{"formula": "Ga4Zn2InMgBa2", "sg": "C222", "case": "(001) plane strained biaxially by -1%", "xc": "PBEsol", "remark": "without LO-TO splitting", "highest phonon wavenumber at q = 0 (without LO–TO splitting) [cm-1]": 247}
{"formula": "VSb2", "sg": "I4/mcm", "case": "(110) plane strained biaxially by -2%", "xc": "HSE06", "computed energy band gap [eV]": 0.0}
{"formula": "Sc3AlN4", "sg": "Pm-3m", "xc": "r2SCAN", "computed energy band gap [eV]": 0.8}
{"formula": "PtSnSeS2", "sg": "C2/m", "case": "-2.25% biaxial strain in the (010) plane", "xc": "r2SCAN+rVV10", "remark": "without LO-TO splitting", "highest phonon wavenumber at q = 0 (without LO–TO splitting) [cm-1]": 387}